Calculated properties

the Σ77 (8-23)[11-2] symmetric tilt grain boundary in bcc W by DFT (PBEsol) (remark: not checked against measurements) => work of separation 5.41 J/m²
fcc Cu(111)/B/fcc Cu(111) junction with 3 B atoms per nm², listed from the bottom up, close-packed rows parallel, the two leads aligned by DFT (PBEsol) (remark: the same calculation in r2SCAN missed its lab check; an idealized interface) => work of separation (at the weakest cut) 3.20 J/m²